r2SCAN+U gives 9R-barium manganite a mean net atomic charge of Ba from Bader analysis of 1.62 e, a mean net atomic charge of Mn from Bader analysis of 1.95 e and a mean net atomic charge of O from Bader analysis of -1.19 e. r2SCAN predicts that pyrite-type nickel diphosphide has a mean net atomic charge of Ni from Bader analysis of 0.18 e and a mean net atomic charge of P from Bader analysis of -0.09 e. r2SCAN+U predicts that triclinic SnCoF$_4$ (P-1, No. 2) has a mean net atomic charge of Co from Bader analysis of 1.56 e, a mean net atomic charge of Sn from Bader analysis of 1.62 e and a mean net atomic charge of F from Bader analysis of -0.79 e. r2SCAN predicts that cubic Sr$_3$BaO$_4$ (Pm-3m, No. 221) has a mean net atomic charge of Ba from Bader analysis of 1.44 e, a mean net atomic charge of Sr from Bader analysis of 1.54 e and a mean net atomic charge of O from Bader analysis of -1.52 e. r2SCAN predicts that monoclinic Pt$_3$Pd$_4$Cr$_2$ (C2/m, No. 12) has a mean net atomic charge of Cr from Bader analysis of 1.10 e, a mean net atomic charge of Pd from Bader analysis of -0.18 e and a mean net atomic charge of Pt from Bader analysis of -0.50 e. r2SCAN predicts that Ba2H3I (P-3m1) has a mean net atomic charge of Ba from Bader analysis of 1.45 e, a mean net atomic charge of H from Bader analysis of -0.71 e and a mean net atomic charge of I from Bader analysis of -0.77 e. r2SCAN+U gives monoclinic K$_2$MnSO$_4$F$_3$ (P2$_1$/c, No. 14) a mean net atomic charge of K from Bader analysis of 0.91 e, a mean net atomic charge of Mn from Bader analysis of 2.00 e, a mean net atomic charge of S from Bader analysis of 4.07 e, a mean net atomic charge of O from Bader analysis of -1.41 e and a mean net atomic charge of F from Bader analysis of -0.74 e. r2SCAN predicts that triclinic AuGe$_{13}$Si$_{17}$P (P1, No. 1) has a mean net atomic charge of Au from Bader analysis of -0.87 e, a mean net atomic charge of Ge from Bader analysis of -0.15 e, a mean net atomic charge of Si from Bader analysis of 0.21 e and a mean net atomic charge of P from Bader analysis of -0.81 e. r2SCAN predicts that hexagonal In$_3$Pd$_2$La$_3$ (P-62m, No. 189) has a mean net atomic charge of La from Bader analysis of 1.40 e, a mean net atomic charge of Pd from Bader analysis of -1.25 e and a mean net atomic charge of In from Bader analysis of -0.57 e. r2SCAN+rVV10 predicts that monoclinic ZrCu$_2$Se$_3$ (P2$_1$/m, No. 11) has a mean net atomic charge of Cu from Bader analysis of 0.26 e, a mean net atomic charge of Zr from Bader analysis of 1.87 e and a mean net atomic charge of Se from Bader analysis of -0.80 e. r2SCAN predicts that VNi (Pmma) has a mean net atomic charge of V from Bader analysis of 0.86 e and a mean net atomic charge of Ni from Bader analysis of -0.86 e. r2SCAN+rVV10 gives orthorhombic Zr$_2$AtBr$_5$ (Amm2, No. 38) a mean net atomic charge of Zr from Bader analysis of 1.80 e, a mean net atomic charge of At from Bader analysis of -0.47 e and a mean net atomic charge of Br from Bader analysis of -0.63 e. r2SCAN gives monoclinic Cr$_2$ScK$_3$Se$_6$ (C2/m, No. 12) a mean net atomic charge of K from Bader analysis of 0.78 e, a mean net atomic charge of Sc from Bader analysis of 1.82 e, a mean net atomic charge of Cr from Bader analysis of 1.30 e and a mean net atomic charge of Se from Bader analysis of -1.13 e. r2SCAN+rVV10 predicts that Fr2(OH)Br (P21/m) has a mean net atomic charge of Fr from Bader analysis of 0.84 e, a mean net atomic charge of O from Bader analysis of -1.34 e, a mean net atomic charge of H from Bader analysis of 0.49 e and a mean net atomic charge of Br from Bader analysis of -0.84 e. r2SCAN predicts that monoclinic In$_3$Rh$_4$Zr$_2$ (C2/m, No. 12) has a mean net atomic charge of Zr from Bader analysis of 1.64 e, a mean net atomic charge of Rh from Bader analysis of -1.01 e and a mean net atomic charge of In from Bader analysis of 0.25 e. r2SCAN+rVV10 gives Y3ZnC3 (Pmma) a mean net atomic charge of Y from Bader analysis of 1.75 e, a mean net atomic charge of Zn from Bader analysis of -0.90 e and a mean net atomic charge of C from Bader analysis of -1.45 e. r2SCAN+rVV10 predicts that tetragonal Cu$_2$Bi$_2$SrO$_4$Te$_2$ (I4/mmm, No. 139) has a mean net atomic charge of Sr from Bader analysis of 1.63 e, a mean net atomic charge of Bi from Bader analysis of 1.78 e, a mean net atomic charge of Cu from Bader analysis of 0.21 e, a mean net atomic charge of O from Bader analysis of -1.25 e and a mean net atomic charge of Te from Bader analysis of -0.30 e. r2SCAN gives tetragonal Ir$_2$USi$_2$ (P4/nmm, No. 129) a mean net atomic charge of U from Bader analysis of 1.72 e, a mean net atomic charge of Ir from Bader analysis of -1.90 e and a mean net atomic charge of Si from Bader analysis of 1.04 e. r2SCAN predicts that cubic NiHf$_3$ (Pm-3n, No. 223) has a mean net atomic charge of Hf from Bader analysis of 0.57 e and a mean net atomic charge of Ni from Bader analysis of -1.70 e. r2SCAN+rVV10 gives rhombohedral SmRbSe$_2$ (R-3m, No. 166) a mean net atomic charge of Rb from Bader analysis of 0.79 e, a mean net atomic charge of Sm from Bader analysis of 1.89 e and a mean net atomic charge of Se from Bader analysis of -1.34 e. r2SCAN predicts that orthorhombic Al$_2$CaSiN$_4$ (Pmn2$_1$, No. 31) has a mean net atomic charge of Ca from Bader analysis of 1.48 e, a mean net atomic charge of Al from Bader analysis of 2.47 e, a mean net atomic charge of Si from Bader analysis of 3.15 e and a mean net atomic charge of N from Bader analysis of -2.39 e. r2SCAN gives monoclinic Sn$_2$Pd$_3$Ca$_2$ (C2/m, No. 12) a mean net atomic charge of Ca from Bader analysis of 1.39 e, a mean net atomic charge of Pd from Bader analysis of -0.86 e and a mean net atomic charge of Sn from Bader analysis of -0.09 e. r2SCAN gives tetragonal NiCoHf$_4$ (I422, No. 97) a mean net atomic charge of Hf from Bader analysis of 0.88 e, a mean net atomic charge of Co from Bader analysis of -1.76 e and a mean net atomic charge of Ni from Bader analysis of -1.76 e. r2SCAN predicts that orthorhombic AlAgMg$_2$ (Amm2, No. 38) has a mean net atomic charge of Mg from Bader analysis of 1.49 e, a mean net atomic charge of Ag from Bader analysis of -1.98 e and a mean net atomic charge of Al from Bader analysis of -1.01 e. r2SCAN predicts that monoclinic CuZrY (C2/m, No. 12) has a mean net atomic charge of Y from Bader analysis of 1.40 e, a mean net atomic charge of Zr from Bader analysis of 0.13 e and a mean net atomic charge of Cu from Bader analysis of -1.53 e. r2SCAN+rVV10 gives triclinic C$_{42}$H$_{18}$F$_8$O$_4$ (P-1, No. 2) a mean net atomic charge of C from Bader analysis of 0.20 e, a mean net atomic charge of H from Bader analysis of 0.09 e, a mean net atomic charge of O from Bader analysis of -1.16 e and a mean net atomic charge of F from Bader analysis of -0.67 e. r2SCAN predicts that Ag3F4 (I-42d) has a mean net atomic charge of Ag from Bader analysis of 0.94 e and a mean net atomic charge of F from Bader analysis of -0.70 e. r2SCAN+rVV10 predicts that K3P11 (Pbcn) has a mean net atomic charge of K from Bader analysis of 0.81 e and a mean net atomic charge of P from Bader analysis of -0.22 e. r2SCAN gives NiAu6Zn3 (P21/m) a mean net atomic charge of Ni from Bader analysis of 0.27 e, a mean net atomic charge of Au from Bader analysis of -0.37 e and a mean net atomic charge of Zn from Bader analysis of 0.65 e. r2SCAN+rVV10 predicts that Cs4HfSe4 (I-42m) has a mean net atomic charge of Cs from Bader analysis of 0.78 e, a mean net atomic charge of Hf from Bader analysis of 1.93 e and a mean net atomic charge of Se from Bader analysis of -1.27 e. r2SCAN+rVV10 predicts that hexagonal ScYH$_2$Br$_4$ (P-6m2, No. 187) has a mean net atomic charge of Y from Bader analysis of 1.98 e, a mean net atomic charge of Sc from Bader analysis of 1.86 e, a mean net atomic charge of H from Bader analysis of -0.61 e and a mean net atomic charge of Br from Bader analysis of -0.65 e. r2SCAN gives hexagonal Zn$_2$PdCa$_2$P$_3$ (P6$_3$/mmc, No. 194) a mean net atomic charge of Ca from Bader analysis of 1.45 e, a mean net atomic charge of Pd from Bader analysis of -0.57 e, a mean net atomic charge of Zn from Bader analysis of 0.63 e and a mean net atomic charge of P from Bader analysis of -1.20 e.